Calculated properties

Al(N(CH3)3) adsorbed on Cu(111) by optB88-vdW//rev-vdW-DF2 (remark: the same calculation in rev-vdW-DF2 missed its lab check) -> formation energy (against Al(s), CH4(g), NH3(g) and H2(g)) 1.49 eV
calcium-doped wurtzite ZnO (8.33% of cation sites), (0001) film at +2% biaxial strain, one quasi-random Zn44Ca4O48 cell, single domain by r2SCAN+rVV10 -> clamped-ion piezoelectric constant e33 -0.57 C/m², internal-strain part of the piezoelectric constant e33 2.41 C/m², clamped-ion elastic constant C33 263 GPa
bare Cu(111) versus amorphous SiO2 with 4.1 OH per nm², initial uptake of (cyclopentadienyl)tris(dimethylamido)hafnium after the inhibitor methanesulfonic acid (100 Pa; a layer with a one-molecule gap in each cell wherever it stays), precursor at 10 Pa by transition-state theory on r2SCAN+rVV10 (no better than guessing on published processes) (remark: this method missed its lab check on sticking probabilities; first steps on ideal surfaces, not a film's selectivity; one patch of a glass that a learned potential made; the slab has a lower form; this approach missed its lab check on selectivity; uptake on Cu(111) is rough; uptake on SiO2 is rough) -> log10 of the uptake rate on Cu(111) over that on SiO2 (150 °C) 5.0, log10 of the uptake rate on Cu(111) over that on SiO2 (250 °C) 4.7
H2Se adsorbed on α-cristobalite SiO2(101) with 4.9 single silanols per nm², coverage 0.61 per nm², intact by r2SCAN+rVV10 -> deformation energy of the surface 0.07 eV, deformation energy of the adsorbate 0.00 eV, interaction energy of the deformed adsorbate and surface -0.47 eV, nonlocal dispersion term of the adsorption energy -0.13 eV, zero-point energy change on adsorption 0.05 eV, highest harmonic wavenumber of the adsorbate 2410 cm-1
MoSi2 (space group I4/mmm), C11b structure, under a constant hydrostatic pressure of 8 GPa, in shear on (110) along [1-11], other stresses relaxed, stress and strain counted from the hydrostatic state by r2SCAN (remark: not checked against measurements) -> ideal shear strength (first peak of the true stress) 34.3 GPa, engineering shear strain at the peak stress 24.5 %
a-Ta2O5 slab with 4.7 surface OH per nm², reaction [C4H9O3P]H* + Ru(EtCp)2 → [C4H9O3P]Ru(EtCp)* + EtCpH (Ru(EtCp)2 = bis(ethylcyclopentadienyl)ruthenium) at a full inhibitor layer of butylphosphonic acid (bound by BuPO3H2 + OH* → PC4H10O3* + H2O; 4.7 per nm²), 1.27 nm² cell by optB88-vdW//r2SCAN+rVV10 (remark: not checked against measurements; from a constrained structure, not a true saddle; one patch of a glass that a learned potential made; the slab has a lower form) -> transition-state energy (relative to the separated reactants) 5.03 eV, activation barrier (from the adsorbed state) 5.98 eV
a Si vacancy near the interface of SiO2 on the polar faces of 4H-SiC, 3.2 Å into the 4H-SiC from interface 1, the Si face, (0001), of 4H-SiC against SiO2, at a site bonded to 4 C by HSE06 (remark: one site in one model; the defect moves or rebonds away from this site; this method missed its lab check) -> transition level above valence band of 4H-SiC (+2/+1) 1.16 eV, transition level below conduction band of 4H-SiC (+2/+1) 1.98 eV, transition level above valence band of amorphous SiO2 (+2/+1) 3.29 eV, transition level below conduction band of amorphous SiO2 (+2/+1) 4.18 eV, transition level above valence band of 4H-SiC (+1/-1) 1.87 eV, transition level below conduction band of 4H-SiC (+1/-1) 1.26 eV
Si(110), with one H on each top Si atom, etch step F2(g) → F (on a further H) + F (on the site's neighbour Si), with the surface's Si-H parted, which frees HF (the first reaction of F2 near the Si-Si chain bond of (*Si)(*SiH)2SiF), 1.25 nm² cell by r2SCAN+rVV10 (remark: its k-points omit Γ, so the gap may be too wide) -> calculated gap of the thin slab with its surface states (before the step) 2.08 eV, calculated gap of the thin slab with its surface states (with the products adsorbed) 2.06 eV
the gas-phase dissociative electron attachment e⁻ + Si(OH)4 → Si(OH)3 + OH⁻ by r2SCAN-D4//ωB97X-D3(BJ) (remark: not checked against measurements) -> thermochemical threshold energy at 0 K 3.99 eV
step in which adsorbed CH3CH(CH3)NCH and adsorbed O react to give adsorbed CH3CH(CH3)NC and adsorbed OH on Ni(111) by r2SCAN+rVV10//rev-vdW-DF2 (remark: the same calculation in rev-vdW-DF2 missed its lab check) -> activation barrier from the separately adsorbed reactants 1.33 eV
gaseous H2S, name: hydrogen sulfide by CCSD(T)//ωB97X-D3(BJ) (remark: not checked against measurements) -> adiabatic ionization energy 10.40 eV
layered hexagonal (held flat) GaN with Ca on 16.7% of the cation sites and Hf on 16.7% of the cation sites, stress-free, one quasi-random Ga32Ca8Hf8N48 cell by r2SCAN+rVV10 (remark: not checked against measurements) -> lattice constant a 3.497 Å, lattice constant c 4.661 Å